DFT results

[HSEsol] AlGa3N2P2 (Pm) (remark: doubtful: it includes the strain energy of another functional's geometry): enthalpy of mixing ΔH_mix from the Pmn21 end members Ga2NP and Al2NP = -31.81 meV atom⁻¹